At the r2SCAN level, Y5CuPb3 (P63/mcm) shows a smallest principal plasma frequency of 1.56 eV, a maximum plasma frequency over all directions of 2.98 eV, a plasma frequency ω_p along a of 1.56 eV, an ω_p,b of 1.56 eV, a plasma frequency for light polarized along c of 2.98 eV and an rms electron velocity at the Fermi level of 2.77 10⁵ m/s.
According to r2SCAN, Sb4AsSe7 (P-3m1, #164) has a smallest principal plasma frequency of 1.42 eV, a maximum plasma frequency over all directions of 2.50 eV, a plasma frequency ω_p along a of 2.50 eV, an ω_p,b of 2.50 eV, a plasma frequency for light polarized along c of 1.42 eV and an rms electron velocity at the Fermi level of 4.05 10⁵ m/s.
At the r2SCAN level, Zr2ZnAs (P4/nmm, #129) shows a smallest principal plasma frequency of 2.04 eV, a maximum plasma frequency over all directions of 4.08 eV, a plasma frequency ω_p along a of 4.08 eV, an ω_p,b of 4.08 eV, a plasma frequency for light polarized along c of 2.04 eV and an rms electron velocity at the Fermi level of 3.54 10⁵ m/s.
According to r2SCAN, Sm3Ge2Si2 (Immm, #71) has a smallest principal plasma frequency of 2.20 eV, a maximum plasma frequency over all directions of 4.05 eV, a plasma frequency ω_p along a of 4.05 eV, an ω_p,b of 2.20 eV, a plasma frequency for light polarized along c of 2.78 eV and an rms electron velocity at the Fermi level of 5.43 10⁵ m/s.
At the r2SCAN level, BaNi2Cu3 (Cmcm, #63) shows a smallest principal plasma frequency of 1.89 eV, a maximum plasma frequency over all directions of 3.31 eV, a plasma frequency ω_p along a of 1.89 eV, an ω_p,b of 2.89 eV, a plasma frequency for light polarized along c of 3.31 eV and an rms electron velocity at the Fermi level of 2.60 10⁵ m/s.
According to r2SCAN, Ta5Ge3 (I4/mcm, #140) has a smallest principal plasma frequency of 3.76 eV, a maximum plasma frequency over all directions of 4.03 eV, a resistivity × mean free path (ρλ) of 17.1 10⁻¹⁶ Ω m², a ρλ along the best axis of 16.4 10⁻¹⁶ Ω m², a (ρλ)_max (worst axis) of 18.7 10⁻¹⁶ Ω m² and an rms electron velocity at the Fermi level of 5.15 10⁵ m/s.
According to r2SCAN, SbTeSe4 (P2/m) has a smallest principal plasma frequency of 2.59 eV, a maximum plasma frequency over all directions of 3.00 eV, a plasma frequency ω_p along a of 2.83 eV, an ω_p,b of 2.59 eV, a plasma frequency for light polarized along c of 2.99 eV and an rms electron velocity at the Fermi level of 4.86 10⁵ m/s.
According to r2SCAN, SrCu2Sb2 (P4/nmm, #129) has a smallest principal plasma frequency of 2.41 eV, a maximum plasma frequency over all directions of 5.51 eV, a plasma frequency ω_p along a of 5.51 eV, an ω_p,b of 5.51 eV, a plasma frequency for light polarized along c of 2.41 eV and an rms electron velocity at the Fermi level of 8.03 10⁵ m/s.
According to r2SCAN, NbV2B4 (Immm, #71) has a smallest principal plasma frequency of 4.57 eV, a maximum plasma frequency over all directions of 5.26 eV, a plasma frequency ω_p along a of 5.26 eV, an ω_p,b of 4.57 eV, a plasma frequency for light polarized along c of 4.72 eV and an rms electron velocity at the Fermi level of 4.77 10⁵ m/s.